Computed values

We ran DD-r2SCANH on gallium(III) oxide (Ga2O3) in No. 60 (uniaxial [001] strain of +2%, laterally clamped) and found that its calculated minimum direct band gap is 5.326 eV. Experimentally, unstrained Ga2O3 (β, C2/m) has a smallest direct gap of 4.9 eV (ARPES).

When Sr2LiNSe in No. 123 is calculated with PBEsol (remark: without LO-TO splitting), the highest Γ-point phonon frequency is 521 cm^-1.

We ran r2SCAN on B4 magnesium selenide ((11-20) plane strained biaxially by +3.6%) (remark: without LO-TO splitting) and found that its highest Γ-point phonon frequency is 283 cm^-1.

When the Ca-Mg-La compound Ca3Mg3La4 in No. 10 is calculated with HSE06 (remark: doubtful: the cells may differ in a second way, such as a distortion that only some of them made, so their differences needn't come from the stated change), the electronic DOS in a window of about ±0.4 eV centered on the Fermi energy is 0.964 states/eV per atom.

We ran r2SCAN+D3(BJ) on ordered Zr0.75Ti0.25Se2 in No. 166 and found that its lowest optical phonon frequency at Γ (imaginary shown as negative) is 41.87 cm^-1.

When Ag2La2Ba2SeS5 in No. 8 is calculated with MS1 (remark: doubtful), the m_h* (harmonic average over directions) is 0.638 m_0.

We ran HSE06 on indium vanadate (InVO4) in No. 88 and found that its calculated bandgap energy is 3.22 eV.

When the strontium calcium silicide SrCa2Si in No. 123 is calculated with OFR2 (remark: doubtful), the electronic DOS in a window of about ±0.2 eV centered on the Fermi energy is 0.804 states/eV per atom.

When AgYSeTe in No. 166 is calculated with PBE0+SOC, the calculated bandgap energy is 2.69 eV.

When the scandium platinum phosphide ScPtP in No. 216 is calculated with WC (remark: without LO-TO splitting), the highest Γ-point phonon frequency is 276 cm^-1.

When ordered GaP0.25As0.75 in No. 25 is calculated with r2SCAN, the formation energy from the elements is -0.47 eV per atom.

We ran SevenNet-0 (machine-learned potential) on Zn2CsBO3Cl2 in No. 155 ((0001) plane strained biaxially by -1%) (remark: without LO-TO splitting) and found that its highest Γ-point phonon frequency is 1225 cm^-1.

When the Ba-Ca-Au-Zn compound BaCaAu2Zn2 in No. 164 is calculated with PBEsol (remark: without LO-TO splitting), the highest Γ-point phonon frequency is 194 cm^-1.

When Ga2InP2As in No. 119 ((001) plane strained biaxially by +2.4%) is calculated with PBEsol, the strain energy is 8.118 meV/atom and the average of the two in-plane principal stresses (tension taken as positive) is 2.463 GPa.

We ran PBEsol on the yttrium zinc silicide Y2ZnSi in No. 38 and found that its electronic DOS in a window of about ±0.2 eV centered on the Fermi energy is 0.966 states/eV per atom, its average v_F is 2.297 10⁵ m/s, its Hill shear modulus is 50.60 GPa, its isotropic Young's modulus in the Voigt–Reuss–Hill (VRH) scheme is 124.9 GPa, its direction-averaged Drude plasma frequency is 2.797 eV and its (ρλ)_avg over directions is 16.53 10⁻¹⁶ Ω m².

When the Cu-Au-In compound CuAuIn in No. 74 is calculated with BLYP, the formation energy from the elements is -0.02 eV per atom.

We ran PET-OMAD-S (machine-learned potential) on ordered InAs0.4Sb0.6 in No. 44 and found that its lowest optical phonon frequency at Γ (imaginary shown as negative) is 38.62 cm^-1, its average lattice thermal conductivity at 300 K is 7.650 W m⁻¹ K⁻¹ and its average lattice thermal conductivity of the isotopically pure crystal at 300 K is 7.665 W m⁻¹ K⁻¹.

When Ni2GaGe in P63/mmc is calculated with SCAN (remark: doubtful: it includes the strain energy of another functional's geometry), the formation energy from the elements is -0.27 eV per atom.

We ran HSE12s on the thallium lithium iridium chloride Tl2LiIrCl6 in No. 87 and found that its calculated bandgap energy is 3.17 eV.

We ran PBEsol on ZrRuRhGa in F-43m (remark: without LO-TO splitting) and found that its highest Γ-point phonon frequency is 216 cm^-1.

When sodium antimonite (NaSbO2) in No. 15 is calculated with PBEsol, the formation energy from the elements is -1.57 eV per atom.

We ran AM05 on the Li-In compound LiIn3 in No. 139 and found that its lowest optical phonon frequency at Γ (imaginary shown as negative) is 72.36 cm^-1.

When the Ti-Nb-Ru-Al compound TiNbRu4Al2 in No. 25 is calculated with SevenNet-l3i5 (machine-learned potential), the bulk modulus is 196 GPa.

When Ca2SrBaO2S2 in No. 156 is calculated with PBEsol, the electron effective mass is 0.37 m_0.